A nitrogen vacancy defect paired with an aluminum-for-silicon substitution in beta-silicon nitride (P6₃/m) (lowest formation energy configuration for each q) was studied in DD-r²SCAN (remark: not checked against measurements), where its transition level above valence band (+2/0) equals 1.45 eV, its pressure coefficient of the transition level's height above the valence band (+2/0) equals -30 meV/GPa and its pressure coefficient of the transition level's depth below the conduction band (+2/0) equals 44 meV/GPa.
Within G0W0@r²SCAN + r²SCAN relaxation energies, a boron interstitial in zinc-blende silicon carbide (remark: a lower state may be missing; not converged with the cell's size; not checked against measurements) is found to have a transition level above valence band (+2/+1) of 1.73 eV.
A ruthenium-for-hafnium substitution in monoclinic hafnia (P2₁/c) (μ_tot(q = -1) = 1 μB, μ_tot(q = -2) = 0 μB) was studied in DFT-HSE06, where its transition level above valence band (-1/-2) equals 4.13 eV and its transition level below conduction band (-1/-2) equals 1.59 eV.
An oxygen vacancy defect paired with a tin-for-silicon substitution in alpha-quartz silica (P3₂21) (μ_tot(q = -1) = 1 μB, μ_tot(q = -2) = 0 μB) was studied in HISS (remark: the same atoms are lower as another defect; this method missed its lab check), where its transition level above valence band (-1/-2) equals 7.97 eV and its transition level below conduction band (-1/-2) equals 1.00 eV.